First-principles data

(10-10) surface of α-quartz SiO2 bearing 7.6 vicinal silanols per nm², band of the bend of OH bonded to Hf and Si (mixed with the Si-O stretch of O bonded to Hf and Si; the higher in wavenumber of 2 such; one mode per cell) at the reacting site after the step O-H* + HfCl4 → O-HfCl3* + HCl, 1.3 nm² cell / rev-vdW-DF2 (remark: such values missed their lab check in r2SCAN+rVV10; the product may have lower forms) / ω_harm: 1077 1/cm
bare (110) surface of InP, gain peak (mostly the antisymmetric C-H stretch of CH3 bonded to N; the higher in wavenumber of 2 such) in the infrared difference spectrum (after less before, reacting groups only, field normal to the surface, 20 cm-1 line width) of the step SiMe3(NMe2) → SiMe3* + NMe2*, 1.5 nm² cell / r2SCAN+rVV10 (remark: the product may have lower forms) / ω_harm: 3039 1/cm
bare Ir(111) surface, band of the skeletal bend at N bonded to two C and two Ir (mixed with the rock of CH3 bonded to N; the highest in wavenumber of 3 such; one mode per cell) at the reacting site after the step Hf(NMe2)4 → Hf(NMe2)3* + NMe2*, 1.0 nm² cell / GGA-PBEsol (remark: such values missed their lab check in r2SCAN+rVV10; the product may have lower forms) / ω_harm: 511 1/cm
saturated AlN(10-10) with one Al–OH bond per topmost Al and one N–H bond per topmost N, band of the symmetric Mo-O stretch of O bonded to Mo (one mode per cell) at the reacting site after the step O-H* + MoO2Cl2 → O-MoO2Cl* + HCl, 0.9 nm² cell / rev-vdW-DF2 (remark: the product may have lower forms) / ω_harm: 975 1/cm
AsGa, Ga vacancy complexed with substitutional N on the As site (V_Ga–N_As), charge -1, C3v symmetry, local vibrational mode: the 2nd highest of 2 / PBEsol at r2SCAN's lattice (remark: the ground state's spin is unsure; the cell may be too small) / vibrational wavenumber in the harmonic approximation using a cell with 64 sites and a single k point: 295 1/cm
monoclinic ZrO2 in P21/c, C on O's site next to Si on Zr's site, charge +3, at a 3-fold site of O, C1 symmetry, local vibrational mode: the 3rd highest of 3 / RPBE at r2SCAN's lattice (remark: its lab check passed, but had no case like this; may lie within the host's longitudinal optical band) / harmonic vibrational wavenumber: 804 1/cm
bare Ru(0001) surface, band of the symmetric C-H stretch of CH3 bonded to Al and Ru (one mode per cell) at the reacting site after the step AlMe3 → AlMe2* + Me*, 1.0 nm² cell / r2SCAN+rVV10 (remark: such values missed their lab check in r2SCAN+rVV10; the product may have lower forms) / ω_harm: 2921 1/cm / Morse-estimated fundamental ν_01: 2788 1/cm / ω_harm (D in place of H): 2103 1/cm
HfZrO4 in Pc, C on O's site next to a vacancy of O, polar orthorhombic phase, Hf and Zr in alternate (001) planes, charge +3, at a 3-fold site of O, C1 symmetry, local vibrational mode: the only one, mainly a stretch of O-C / RPBE at r2SCAN's lattice (remark: its lab check passed, but had no case like this) / harmonic vibrational wavenumber: 1007 1/cm